{"compound": "H-terminated Si(110) (one H per surface Si atom)", "system": "etch step (*Si)SiF3 + H2O(g) → *SiH + SiF3(OH)(g) (H2O breaking the last Si-Si back bond; once the site has reacted with 2 HF), simulation cell of 1.25 nm²", "method": "HSE06-D3(BJ)//r2SCAN+rVV10 with a ωB97M-V cluster correction", "remark": "not checked against measurements; may include the relief of strain in an etched pit", "ΔE_rxn with reactants and products at infinite separation [eV]": -2.27, "E(adsorbed products) − E(separated reactants) [eV]": -2.60, "desorption energy of the gas-phase product [eV]": 0.33}
{"compound": "InP", "space_group": "F-43m", "system": "antiphase boundary on (110), after sliding sideways from the ideal structure, under 2% tensile biaxial strain in the plane, repeated every 29 Å", "method": "r2SCAN", "remark": "not checked against measurements; a shift away from the gap comes only from the repetition", "calculated band gap reduction [eV]": 0.305, "valence band edge shift with respect to the perfect crystal [eV]": 0.325, "E_CBM − E_CBM(perfect crystal) [eV]": 0.020}
{"compound": "restructured amorphous Al2O3 bearing OH groups, of which 5.4 per nm² have been replaced with chlorine", "system": "surface area of 1.11 nm² per cell", "method": "r2SCAN+rVV10", "remark": "a rebuilt layer, which a real surface needn't reach; one patch of a glass that a learned potential made", "valence-band maximum (VBM) of the upper half-slab on the absolute vacuum scale [eV]": -8.02, "E_LUMO − E_vac for the upper half of the slab [eV]": -3.75}
{"compound": "low quartz (silica)", "system": "F_{O}–F_{O} complex, defect charge +1, electron spin 1/2, point symmetry ~C1", "method": "r2SCAN on HSE06 geometries", "remark": "this charge is never the stable one", "total fluorine spin population [electrons]": 0.11, "total oxygen spin population [electrons]": 0.27, "total silicon spin population [electrons]": 0.62}
{"compound": "AlN:B (layered hexagonal, planarity enforced, 25% of all cation sites, alternate (0001) planes doped)", "system": "σ = 0, Al36B12N48 supercell", "method": "LDA", "remark": "not checked against measurements", "a [Å]": 3.239, "c-axis length [Å]": 3.991}
{"compound": "In-Ga-Zn oxide (amorphous, 2:3:1 metal atomic ratio)", "system": "In atom (neighbours O at 2.07, 2.08, 2.11, 2.14 and 2.19 Å; nearest metal Ga at 3.14 Å; 5.97 Å from the defect) at an O vacancy holding one H (charge 0; as H on metal; the missing O was bonded to 1 In and 2 Ga; nearest metals In at 2.0 Å, Zn at 2.2 Å, In at 3.1 Å, Ga at 3.2 Å and Ga at 3.2 Å)", "method": "HSE06 on r2SCAN geometries", "remark": "not checked against measurements; a learned potential made the glass; this method's Ga and In couplings were 30 to 70% too small in two measured radicals; the isotropic part lacks core polarization; this form is never the stable one in HSE06", "isotropic hyperfine parameter a for In-115 [MHz]": 30.4, "¹¹⁵In hyperfine coupling tensor principal component (smallest in magnitude) [MHz]": 29.4, "second-strongest principal hyperfine coupling to the indium-115 nucleus [MHz]": 30.3, "¹¹⁵In hyperfine coupling tensor principal component (largest in magnitude) [MHz]": 31.4}
{"compound": "Mn-doped Σ5 (210)[001] symmetric tilt grain boundary in fcc Cu", "system": "replacing Cu, 1.17 solute atoms per nm²", "method": "r2SCAN + Landauer transport", "remark": "this method missed its lab check on pure metals' clean boundaries; what a magnetic solute adds depends strongly on the functional; may not be converged", "spin-up channel area-specific resistance [fΩ m²]": 0.294, "specific resistance, ↓ spin channel only [fΩ m²]": 0.398}
{"compound": "atomic F adsorbed on diamond(100)-(2×1), with one H on each dimer atom", "system": "coverage 0.99 per nm², reacted: HF (with H from the surface, unbound)", "method": "r2SCAN+rVV10", "shortest adsorbate–surface F–H distance [Å]": 0.96}